r2SCAN run on Ni8GeSi7 [#6], +3% (100) biaxial strain, out-of-plane dimension fixed finished: mean distance to the closest neighbouring atom = 2.304 Å, shortest bond length from Ni to its first coordination sphere = 2.289 Å, first-shell Ni bond distance (max.) = 2.902 Å
LDA run on MnRu2Al [#139], -1% biaxial strain parallel to (001) finished: DOS within ~0.4 eV of E_F = 0.494 states/eV per atom, maximum spin magnetic moment on a single atom = 2.337 Bohr magnetons
rev-vdW-DF2 run on InBNBi [#8] (remark: doubtful: it includes the strain energy of another functional's geometry) finished: E_form = 0.37 eV per atom
PET-MAD-S 1.6 (machine-learned potential) run on WMoSe6 [#123] finished: atomic volume = 29.3 Å^3/atom
EAM (force field) run on Ni3Pd [#166] finished: elastic stiffness constant C44 = 51.33 GPa, ν_VRH = 0.327, v_L (polycrystal) = 4.891 km s⁻¹, S-wave velocity of the polycrystalline material = 2.479 km s⁻¹, Debye temperature from elastic constants = 360.4 K
PBEsol run on LiZn2O3 [#15], -2.4% [010] uniaxial strain (remark: doubtful) finished: DOS within ~0.4 eV of E_F = 0.554 states/eV per atom
HSE06@PBE run on GeSb2Te4, sheet finished: calculated smallest direct gap = 0.866 eV
GW (G0W0 from PBEsol) run on Mg3ZnO4 [#221] finished: calculated band gap = 4.49 eV